At the WC level, InNiLi2 (F-43m) shows a cell volume per atom of 14.4 A^3/atom.
According to GGA-PBEsol, AlCdCuO3 (Cm) has a cell volume per atom of 12.3 A^3/atom.
According to rev-vdW-DF2, BiNS2F6 (Cmmm) (+0.75% shear deformation between [100] and [010]) has an E_strained − E_unstrained of 0.004 meV per atom and a shearing stress of 0.012 GPa.
At the PET-OMat-S (machine-learned potential) level, Ni3PdV2 (P4/mmm) shows a lowest zone-center optical phonon frequency (negative if imaginary) of 92.93 cm⁻¹.